According to optPBE-vdW, K2CaSnSe4 (P2/m) has a calculated band gap of 0.00 eV.

At the PBEsol level, intermetallic VRuCoGa (#99) shows a calculated band gap of 0.00 eV.

At the HSE06+D3 level, Mo$_{3}$Se$_{4}$Te$_{2}$ (#156) (at p = 2 GPa) shows a calculated band gap of 0.90 eV.

At the PBEsol level, RhSbS (#31) (+0.75% uniaxial strain parallel to [100]) shows a calculated band gap of 0.00 eV.

According to HSE06, magnesium cadmium telluride (MgCd$_{2}$Te$_{3}$) (#8) (using the MgZn$_{2}$Te$_{3}$ cell parameters) has a calculated band gap of 2.67 eV.

At the MN12-SX level, magnesium lead zinc telluride (Mg$_{2}$PbZnTe$_{4}$) (#6) shows a calculated band gap of 1.16 eV.

According to r2SCAN+D3(BJ), CF$_{2}$OS (#14) (-2.25% (010) biaxial strain, out-of-plane dimension fixed) has a calculated band gap of 3.61 eV.

At the OFR2 level, cadmium manganese silicide (CdMnSi) (#129) shows a calculated band gap of 0.00 eV.

At the HSE03 level, Cu$_{4}$Sb$_{6}$N$_{12}$O (#217) shows a calculated band gap of 0.00 eV.

At the mBEEF level, Ta2WVS8 (No. 156) shows a calculated band gap of 0.00 eV.

At the optB86b-vdW level, C$_{6}$H$_{12}$O$_{2}$ (#2) shows a calculated band gap of 5.22 eV.

At the LDA level, PtN$_{2}$O$_{2}$ (#166) (+2.4% uniaxial strain parallel to [1$\bar{1}$00]) shows a calculated band gap of 1.32 eV.

At the LDA (VWN) level, B4N3P (Amm2) shows a calculated band gap of 0.47 eV.

At the optB88-vdW level, intermetallic Mg$_{3}$La$_{3}$NiPd$_{2}$ (#189) shows a calculated band gap of 0.00 eV.

At the HSE06 level, intermetallic TiZnIn (#194) shows a calculated band gap of 0.00 eV.

At the PBEsol level, RbReF6 (R-3m) shows a calculated band gap of 0.00 eV.